With r2SCAN+D3(BJ), we obtain for triclinic Sc2InAuO6 (P-1) an electron effective mass of 2.23 electron masses.
With GGA-PBEsol, we obtain for orthorhombic Ba2TiPbO6 (Amm2) (remark: doubtful) a static dielectric constant of 34.4.